Compound; Symmetry; Case; measured; Theory; Remark; Result
Ca2Co3O8; C2/m; F substituting for O (site 1 of 3), 1 in 16; -; PBEsol; -; substitutional energy -0.9 eV
MgRhZn; I4mm; Al substituting for Zn, 1 in 9; -; SOGGA; -; average DOS within approximately ±0.4 eV of the Fermi level 0.292 states/eV per atom
SnSi5C2Ge4; P3m1; -; -; vdW-DF3-opt1; -; average DOS within approximately ±0.4 eV of the Fermi level 0.095 states/eV per atom
Bi1 Ga1 O6 Te1; P312, #149; Ga-site Al (AlGa), 1 in 6; -; r²SCAN-L; doubtful: it includes the strain energy of another functional's geometry; substitutional energy -3.1 eV
S5 Ta1; P21/m, #11; -; -; r²SCAN+D3(BJ); -; "unit cell dimension a 3.460 Å; unit-cell parameter b 11.82 Å; lattice constant c 6.482 Å; crystallographic density Dx 4.434 g/cm^3; mean distance to the closest neighbouring atom 2.161 Å; conventional unit cell angle β 105.4 degrees"
Ir1 Pd3 Pt4; I4/mmm, #139; (100) surface plane, 9.7 Å film; -; r²SCAN+SOC; -; work function 5.4 eV
SrCu2SnSb2; P-3m1; neutral Sb vacancy, 24-atom cell; -; r²SCAN; -; "mean outward NN displacement Δr around the defect 0.129 Å; greatest distance moved by any host atom 1.009 Å"
C4 Si1 Ta1 Ti2; P3m1, #156; -; -; HSE06; -; average DOS within approximately ±0.4 eV of the Fermi level 0.181 states/eV per atom
Cd1 O3 Zn2; I-4m2, #119; Zn-site Al (AlZn), 1 in 10; -; r²SCAN; -; "calculated largest spacing between adjacent energy levels near the Fermi level 0.646 eV; calculated HOMO-LUMO energy gap ΔEHL 0.000 eV"
Cd2 Hg1 Te3; C2, #5; neutral Te vacancy (VTe) (4-fold site), 24-atom cell, from the pure elements; -; PBEsol; -; energy of formation 1.6 eV
A15 molybdenum; -; (001) surface plane, 8.1 Å film; Mo (Im-3m): work function = 4.5 eV (single crystal, (001) face, thermionic emission); r²SCAN; -; work function 4.2 eV
Hf2Sn2PtSe10; -; sheet; -; mTASK; -; electron affinity χ 4.5 eV
Al1 Ga2 In1 Se6; C2/c, #15; (110) surface plane, 8.4 Å film; -; rSCAN; -; calculated electronic band gap 1.6 eV
Ba2 N3 P1; Cmcm, #63; (110) surface plane, 16.4 Å film; -; HSE06; -; electron affinity χ 1.3 eV
C1 Ga1 Ti3; Cmmm, #65; neutral Ti-on-Ga antisite defect (TiGa), 30-atom cell, from the pure elements; -; r²SCAN+D3(BJ); -; energy of formation 1.3 eV
ordered GaSe0.5S0.5; Pm, #6; two-dimensional structure, 2 layers; -; PBEsol+D3(BJ); -; IP 5.7 eV